Compound  Symmetry  System  Method  Remark  Result
BaSrPtSi  R3m  (11-20) surface plane, 8.5 Å slab  r²SCAN  -  workfunction 2.48 eV
Li2SiO3  Cmc21  (110) surface, 9.3 Å film  GGA-PBEsol  -  surface formation energy 0.98 J m-2
SrPdZnGe2  I-4m2  Pt_Pd, substitution level 1/5  HISS  -  electronic density of states near the Fermi level (within about 0.4 eV) 0.255 states/eV per atom
CaIrP  I41md  -  vdW-DF-C09  doubtful: it includes the strain energy of another functional's geometry  formation energy per atom -0.95 eV atom⁻¹
AgNb3O8  Cm  -  GGA-PBEsol  -  bulk modulus K 118 GPa
PtNiSi  P4/nmm  -  r²SCAN  -  unit-cell parameter a 3.555 angstrom; cell parameter along the c axis 5.999 angstrom
Mg3PtGa3Ge2  P-62m  -  HSE  -  calculated E_gap 0.00 eV
CaAs2  Pnma  Te_As (7-fold site), substitution level 1/16  r²SCAN  -  unit-cell parameter a 6.961 angstrom; b 3.844 angstrom; cell parameter along the c axis 10.60 angstrom; avg. dopant–NN distance (2 neighbors) 2.791 angstrom; change in average atomic volume 2.120 %
Mg2Cd3S4Te  I-4m2  Ga substituting for Cd (next to 4 S), 1 in 15  r²SCAN  -  ΔE_sub 1.35 eV
Pt4Pd5Ge4  P-1  -  r²SCAN  -  unit-cell parameter a 3.948 angstrom; b 7.365 angstrom; cell parameter along the c axis 7.365 angstrom
Mg5Se2S2Te  Cm  -  DFT-LDA  doubtful: it includes the strain energy of another functional's geometry  Mg5Se4Te–Mg5S4Te mixing energy (I4/m endmembers as reference) 4.717 meV per atom
ordered MgSe0.8Te0.2  I-4m2  (100) surface plane, 6.4 Å slab  HSE12s  -  E_vac − E_CBM 3.08 eV